First-principles data

DFT (PBEsol) gives Na4Li4HfTiO8 [P-1] a heat of formation of -2.3 eV atom⁻¹. SevenNet-l3i5 (machine-learned potential) gives MgHg₄Se₂Te₃ [I4̄m2] a heat of formation of -0.3 eV atom⁻¹.